Simulation summary

H_O in the TaN(001)/a-HfO2/TaN(001) stack, N = 8.0×10¹³ cm⁻², 1.7 Å from the electrode's outermost plane at interface 1, site with 3 Hf and 1 Ta bonds
functional: HSE06
remark: one site in one model
number of Bader electrons that the electrode gains from the defect: 0.52
Bader charge of the H atom: -0.64 e

Ti on Zr's site in a stack of orthorhombic Hf0.5Zr0.5O2 between TiN(111) electrodes, 2.8 Å from the electrode's outer plane at interface 1, at a site bonded to 6 O, 6.3×10¹³ per cm²
functional: r2SCAN
remark: one site in one model; includes another atom's leaving its site
number of Bader electrons that the electrode gains from the defect: -0.08
length of the Ti atom's shortest bond, to O: 1.93 Å
Bader charge of the Ti atom: 1.82 e

H on O's site in a stack of amorphous SiO2 between TaN(001) electrodes with 4.0 more O per nm², N = 8.0×10¹³ cm⁻², 2.6 Å from the electrode's outermost plane at interface 1, site with 1 Si and 1 Ta bonds
functional: r2SCAN
remark: one site in one model
number of Bader electrons that the electrode gains from the defect: 0.56
length of the H atom's shortest bond, to Si: 1.49 Å
Bader charge of the H atom: -0.72 e

N_O in the TiN(001)/a-HfO2/TiN(001) stack, N = 8.6×10¹³ cm⁻², 2.4 Å from the electrode's outermost plane at interface 1, site with 2 Hf and 1 Ti bonds
functional: LAK
remark: one site in one model; includes another atom's leaving its site
number of Bader electrons that the electrode gains from the defect: -0.43
Bader charge of the N atom: -1.79 e

oxygen vacancy in TiN(001)/m-ZrO2(010)/TiN(001) stack with oxygen content raised by 5.5 atoms per nm², N = 9.2×10¹³ cm⁻², 2.0 Å from the electrode's outermost plane at interface 1, site with 1 Ti and 2 Zr bonds
functional: PBEsol
remark: one site in one model; the defect moves or rebonds away from this site; includes another atom's leaving its site
number of Bader electrons that the electrode gains from the defect: 1.03

V_O defect in a stack of a-HfO2 sandwiched between Pt(111) electrodes, N = 9.9×10¹³ cm⁻², 2.1 Å from the electrode's outermost plane at interface 2, site with 2 Hf and 1 Pt bonds
functional: r2SCAN
remark: one site in one model
number of Bader electrons that the electrode gains from the defect: 0.92
shortest distance across the vacancy, Pt-Hf: 2.88 Å

Mo on Hf's site in a stack of monoclinic HfO2(010) between Mo(110) electrodes with 5.6 more O per nm², 3.2 Å from the electrode's outer plane at interface 1, in the monoclinic HfO2, at a site bonded to 7 O, 9.4×10¹³ per cm²
functional: PBEsol
remark: one site in one model
number of Bader electrons that the electrode gains from the defect: 0.04
Bader charge of the Mo atom: 2.20 e

an O vacancy in a stack of amorphous Al2O3 between TaN(001) electrodes, 2.1 Å from the electrode's outer plane at interface 2, at a site bonded to 3 Al + 1 Ta, 8.0×10¹³ per cm²
functional: PBEsol
remark: one site in one model; the defect moves or rebonds away from this site
number of Bader electrons that the electrode gains from the defect: 1.24

V_O defect in a stack of a-Al2O3 sandwiched between Pt(111) electrodes, N = 9.9×10¹³ cm⁻², 2.3 Å from the electrode's outermost plane at interface 1, site with 2 Al and 1 Pt bonds
functional: LAK
remark: one site in one model; only metastable here; run without spin
number of Bader electrons that the electrode gains from the defect: 1.18

F on O's site in a stack of amorphous Al2O3 between W(110) electrodes with 6.2 more O per nm², 1.8 Å from the electrode's outer plane at interface 1, at a site bonded to 1 Al + 3 W, 8.8×10¹³ per cm²
functional: HSE06
remark: one site in one model; the defect moves or rebonds away from this site; unstable Bader basins
number of Bader electrons that the electrode gains from the defect: 0.46
Bader charge of the F atom: -0.87 e

Y on Si's site in a stack of amorphous SiO2 between Mo(110) electrodes with 1.8 more O per nm², site in the amorphous SiO2 film with 4 O bonds, 3.9 Å from the electrode's outermost plane at interface 1, 8.9×10¹³ cm⁻²
functional: HSE06
remark: one site in one model; the defect moves or rebonds away from this site
number of Bader electrons that the electrode gains from the defect: -0.43
Bader charge of the Y atom: 2.29 e

substitutional Ti at the Al site in amorphous Al2O3 between two Mo(110) electrodes, 2.6 Å from the electrode's outer plane at interface 1, at a site bonded to 4 O, 8.9×10¹³ per cm²
functional: HSE06
remark: one site in one model
number of Bader electrons that the electrode gains from the defect: 0.34
Bader charge of the Ti atom: 2.12 e

interstitial O in a stack of amorphous HfO2 and amorphous SiO2 between TiN(001) electrodes with 1.7 more O per nm², 2.0 Å from the electrode's outer plane at interface 1 (with the amorphous HfO2), 8.6×10¹³ per cm²
functional: PBEsol
remark: one site in one model; the defect moves or rebonds away from this site
number of Bader electrons that the electrode gains from the defect: -0.91
Bader charge of the O atom: -1.28 e

N on O's site in a stack of amorphous SiO2 between TiN(001) electrodes with 1.7 more O per nm², N = 8.6×10¹³ cm⁻², 1.9 Å from the electrode's outermost plane at interface 1, site with 2 Si and 1 Ti bonds
functional: LAK
remark: one site in one model
number of Bader electrons that the electrode gains from the defect: -0.46
Bader charge of the N atom: -2.24 e

interstitial O in a heterostructure of amorphous Al2O3 between TiN(001) electrodes, 1.9 Å from the outermost electrode layer at interface 1, areal density 8.6×10¹³ cm⁻²
functional: PBEsol
remark: one site in one model; the defect moves or rebonds away from this site
number of Bader electrons that the electrode gains from the defect: -1.17
Bader charge of the O atom: -1.52 e

oxygen vacancy in a stack of a-Ta2O5 between two TiN(001) electrodes, site in the amorphous Ta2O5 film with 2 Ta bonds, 3.9 Å from the electrode's outermost plane at interface 1, 8.6×10¹³ cm⁻²
functional: LAK
remark: one site in one model
number of Bader electrons that the electrode gains from the defect: 0.02